| crystal | space group | case | method | result |
|---|---|---|---|---|
| Ba₂FeTaO₆ | P4/mmm | O-site N (next to 1 Ta), 8.33% N | PBE | a-axis length 4.043 Å; unit-cell parameter c 8.404 Å; ⟨dNN⟩ at the dopant site 1.826 Å; change in average atomic volume -0.128 % |
| SnSiO₄ | - | (010)-oriented film, about 9 Å thick ({100} on the underlying tetragonal axes), with Se for the outermost O | HSE06 | calculated minimum direct energy gap 1.711 eV |